DFT results

## GaN in No. 186, wurtzite phase, sheared on the (0001) plane in the [1-100] direction at a fixed pressure of −2 GPa, remaining stresses relaxed, stress and strain measured from the hydrostatically loaded crystal
DFT (r2SCAN) results
shortest Ga-N distance (among the unstrained crystal's neighbours, at the highest stress): 1.9 Å
longest Ga-N distance (among the unstrained crystal's neighbours, at the highest stress): 2.10 Å

## gaseous Ga(triaz)3, triaz: 1,3-diisopropyltriazenido
PBE0-D3(BJ) results
shortest Ga-N distance (centre to ligand): 2.043 Å
longest Ga-N distance (centre to ligand): 2.095 Å
intrinsic atomic orbital charge on the central Ga: 0.65 e
Bader charge on the central Ga: 1.81 e

## gaseous Ga(iPr-amd), iPr-amd: N,N'-diisopropylacetamidinato
PBE0-D3(BJ) results
shortest Ga-N distance (centre to ligand): 2.122 Å
longest Ga-N distance (centre to ligand): 2.131 Å
intrinsic atomic orbital charge on the central Ga: 0.28 e
Bader charge on the central Ga: 0.63 e

## gaseous [Ga(NH2)3]2
PBE0-D3(BJ) results
shortest Ga-N distance (centre to ligand): 1.849 Å
longest Ga-N distance (centre to ligand): 2.004 Å
intrinsic atomic orbital charge on the central Ga: 1.03 e
Bader charge on the central Ga: 1.73 e
distance between the two central atoms: 2.918 Å